At the MACE-MPA-0 (machine-learned potential) level, Ni3Pt3Fe2 (C2/m, No. 12) shows a bulk modulus of 207 GPa.
According to DFT (r2SCAN), ScB5N6 (P3m1, No. 156) (remark: doubtful: the average over energy may be far from the value at the Fermi level itself, and can even change the other way) has a density of states within about 0.4 eV of the Fermi level of 0.099 states/eV per atom.
According to DFT (LDA), ordered ZnSe0.25Te0.75 (Pmm2, No. 25) has a hole mass (harmonic mean over directions) of 0.194 m_e, a shear modulus (Hill average) of 27.37 GPa, a Young's modulus (Hill average) of 71.03 GPa, a Poisson's ratio (Hill average) of 0.298 and a longitudinal speed of sound in a polycrystal of 4.048 km/s.
According to DFT-PBE, BaHfFe2Si2 (P4mm) has a density of states within about 0.2 eV of the Fermi level of 0.778 states/eV per atom, a shear modulus (Hill average) of 39.18 GPa, a Young's modulus (Hill average) of 96.93 GPa, an elastic constant C11 of 167.7 GPa, an elastic constant C12 of 42.88 GPa and an elastic constant C13 of 28.96 GPa.
At the DFT-PBEsol level, Hg6CdCaS8 (P-42m, No. 111) (at 4 GPa) shows a calculated band gap of 0.44 eV.
At the PET-OMat-S (machine-learned potential) level, Ta5TiC6 (P-3m1, No. 164) shows a volume of 11.1 Å³/atom.
According to DFT-PBEsol, Sn2SiGe3 (P3m1, No. 156) (+1% biaxial strain in the (0001) plane) has a density of states within about 0.2 eV of the Fermi level of 0.058 states/eV per atom, an energy relative to the unstrained cell of 1.951 meV/atom and a mean in-plane stress, positive in tension of 1.296 GPa.
According to WC, HgMg2O3 (Immm, No. 71) (remark: doubtful: it includes the strain energy of another functional's geometry) has a formation energy of -1.81 eV/atom.
At the PBE+D3(BJ) level, SnVSe2S2 (P3m1, No. 156) (-3% uniaxial strain along [1-100]) shows a magnetic moment of 0.18 μB/atom.
At the GFN1-xTB (tight binding) level, rock-salt vanadium nitride (Fm-3m, No. 225) (remark: without LO-TO splitting) shows a highest zone-center phonon of 350 cm-1.
At the vdW-DF-cx level, a nanosheet of tin(II) iodide shows a formation energy of -0.89 eV/atom.
According to DFT (r2SCAN), CoTi3Si8 (Pm-3m, No. 221) (on the lattice of CoNi3Si8) has a density of states within about 0.4 eV of the Fermi level of 0.509 states/eV per atom.